[PBEsol on HSE06 geometries] alpha-quartz SiO2, chromium atom occupying a silicon lattice site (Cr_{Si}), charge +1, spin 1/2, about C2 symmetry, nucleus: Si with 4 O at 1.59 to 1.67 Å, 3.17 Å from the atom with the most spin, mean of 2 alike: net unpaired spin inside the atomic Voronoi polyhedron = 0.004 electrons
[PBEsol (partly with r²SCAN force constants) + T-matrix and Boltzmann transport] 3C-SiC (F-43m), vanadium atom occupying a carbon lattice site, q = +3, V relaxed off-site to a vacancy–interstitial-like geometry, no electron–phonon scattering, defect density 1e20 cm⁻³ (remark: the same calculation in r2SCAN missed its lab check on dopants that give free carriers; the defect's scattering is probably a little low; may not be converged in the phonon mesh): lattice thermal conductivity (LTC) at T = 200 K = 210 W/mK, lattice thermal conductivity (LTC) at T = 400 K = 122 W/mK, lattice thermal conductivity (LTC) at T = 600 K = 90.4 W/mK
[HSE06 ΔSCF on r²SCAN geometries] ordered Hf0.5Zr0.5O2 (Pc), gallium atom occupying a hafnium lattice site (Ga_{Hf}), polar orthorhombic phase, Hf and Zr in alternate (001) planes, charge -1, atom: O with 1 Hf at 2.03 Å and 2 Zr at 2.03 to 2.14 Å, 2.7 Å from the defect (remark: such values missed their lab check): O 1s BE shift referenced to the same crystallographic site in the pristine host = -0.67 eV, O 1s binding energy minus its site-averaged value in the defect-free lattice = -0.42 eV
[HSE06 on r²SCAN geometries] amorphous indium zinc oxide with an atomic In:Zn ratio of 1:1, In atom (bonded to 6 O; to 5 O without the defect; 3.38 Å from the defect) at interstitial H (charge -1; as H on metal; nearest metals In at 1.7 Å, In at 1.9 Å, In at 2.7 Å, In at 2.8 Å and In at 3.4 Å) (remark: such values missed their lab check, which had only other elements; a learned potential made the glass; usually not the lowest form at this charge): indium-115 quadrupolar coupling C_Q = 320 MHz
[r²SCAN ΔSCF on r²SCAN+rVV10 geometries] bare RuAl (110) substrate, Ru atom (in C12H13Ru; bonded to 7 C, and to 2 Al and Ru of the surface) of reacted (benzene)(1,3-cyclohexadiene)ruthenium (split into C12H13Ru (on Al and Ru) and H (on Ru)), at a coverage of 1.00/nm² (remark: its lab check passed, but had no case like this; other products may be lower; less sure for a transition metal in a compound): ΔE_B(Ru 3d5/2) relative to the substrate line = 1.18 eV, initial-state component of the Ru 3d5/2 binding energy shift with respect to the substrate line = 0.97 eV, final-state term of ΔE_B(Ru 3d5/2) relative to the substrate peak = 0.21 eV
[RPBE//r²SCAN+rVV10] CoCl2 (10-14), reaction Co(py)* + 2 Cl* → Co vacancy + CoCl2(py)(g) (py = pyridine) at a top Co atom (originally bonded to 5 Cl), surface area of 1.49 nm² per cell (remark: not checked against measurements): desorption energy of the volatile etch product = 0.41 eV
[HSE06] romarchite (SnO), chromium atom occupying a tin lattice site (Cr_{Sn}): nearest-neighbour Cr–O distance, charge state 0 = 1.99 Å, displacement of Cr from the lattice site in charge state 0 = 0.73 Å
[HSE06+rVV10 on r²SCAN+rVV10 geometries] Ga single atom on pristine 1H-phase WSe2 monolayer, free-standing (remark: the same calculation in r2SCAN+rVV10 missed its lab check): E_b at the lowest-energy site, relative to the free atom (positive = bound) = 0.90 eV, E_TS (through-sheet penetration, free atom = 0) = 2.52 eV